O4 Rh1 Sc1 Zn1 (Imma), (100) in-plane biaxial strain of +1.5%
functional: PBEsol
min. optical phonon freq. at Γ (imag. as negative): 102.2 1/cm

CoTeI (Pmmn), at 1 GPa
functional: rVV10
volume: 26.1 Å³/atom

half-Heusler TiIrAs, (001) in-plane biaxial strain of -0.5%
functional: PBEsol
ΔE vs. the undeformed cell: 0.590 meV per atom
half-trace of the in-plane stress tensor (compression negative): -1.070 GPa

Pd1 Rh1 V6 (Pm-3)
functional: r²SCAN
ρ_calc: 7.915 g cm⁻³
mean nearest-neighbor separation: 2.438 Å
a: 4.763 Å
⟨d⟩ from the Rh site to its 12 NNs: 2.659 Å

rock-salt NbC, shear strain of +3.6% between the [110] and [001] directions
functional: BLYP
DOS near E_F (about ±0.2 eV): 0.398 states/eV per atom
avg. Fermi velocity v_F: 7.442 10⁵ m/s
ΔE vs. the undeformed cell: 7.568 meV per atom
τ_shear: 5.861 GPa

Cs2NaAlF6 (Fm-3m)
functional: PBEsol
remark: without LO-TO splitting
highest Γ-point phonon frequency: 531 1/cm

Nb3CuN (Pm-3m)
functional: MACE-MPA-0 (machine-learned potential)
formation enthalpy: -0.45 eV/atom

orthorhombic NiGe (Pnma), (010) in-plane biaxial strain of -0.8%
functional: PBEsol
remark: without LO-TO splitting
highest Γ-point phonon frequency: 284 1/cm